Calculated properties

With SOGGA11-X, we obtain for MoO₂ in R3m, no. 160 a theoretical lowest direct bandgap of 3.955 eV.